{"formula": "tetragonal K1 Mg1 P1", "sg": "P4/nmm", "xc": "r2SCAN", "theoretical band gap [eV]": 2.31}
{"formula": "monoclinic K1 Si1 Sr1 Te3", "sg": "P2_1/c", "xc": "r2SCAN", "theoretical band gap [eV]": 2.26}